Simulation summary

At the DFT (PBE) level, Sc at the Ti position (Sc_Ti) in tetragonal TiVFe₂ intermetallic (P4/mmm, no. 123) (25% Sc-doped, under +1% (001) epitaxial strain) shows a total magnetic moment per cell of 2.087 μ_B and a maximum local spin moment of 0.465 μ_B.

According to optB88-vdW, α-Ti (P63/mmc) has a DOS near EF (about ±0.2 eV) of 1.031 states/eV per atom and a mean carrier speed at the Fermi energy of 2.639 10⁵ m/s.

According to vdW-DF, tetragonal ZnCdO₂ (zinc cadmium oxide) (P4̄m2, no. 115) (remark: doubtful: the cell and its end members may not have kept one structure) has a ΔE_mix vs. F4̄3m ZnO and F4̄3m CdO of 27.11 meV atom⁻¹.

At the vdW-DF-C09 level, a two-dimensional (2D) nanosheet of monoclinic Mo₂SeS₃ (Cm, no. 8) (1L nanosheet) shows a valence band maximum below the vacuum level of 5.94 eV.

At the DFT (PBE) level, orthorhombic In₂GaAsSb₂ (Imm2, no. 44) shows an E_f of -0.15 eV atom⁻¹.

According to DFT (PBE), a (0001)-oriented film of Ir₂Ni intermetallic (film thickness ~13 Å, {111}-oriented with respect to the parent cubic axes, Rh in place of the outermost Ir) has an average nearest-neighbor distance ⟨dNN⟩ of 2.572 Å, a thickness between the outermost atoms of 10.47 Å and a nearest-neighbor distance between a substituted site and the rest of the film of 2.557 Å.

At the r2SCAN meta-GGA level, a (100) slab of tetragonal InBiGaAlSb₄ (I4̄, no. 82) (15.9-Å-thick slab) (remark: doubtful: it includes the strain energy of another functional's geometry) shows a surface formation energy of 0.35 J/m^2.

According to DFT (PBE), a (100) slab of orthorhombic TaMo intermetallic (Cmmm, no. 65) (9.7-Å-thick slab) has a surface formation energy of 3.22 J/m^2.